Simulation summary

| Compound | System | Functional | Remark | Energy relative to the average of the states with one more and one fewer electron (positive means this form is never stable) [eV] |
|---|---|---|---|---|
| low-density a-InGaZnO<sub>4</sub> (ρ = 5.24 g/cm³) | O vacancy (charge +1; the missing O was bonded to 1 In, 2 Ga and 1 Zn; nearest metals Ga at 1.8 Å, Ga at 1.9 Å, In at 2.7 Å, Zn at 2.9 Å and Zn at 3.7 Å) | HSE06 | not checked against measurements; a learned potential made the glass | 1.49 |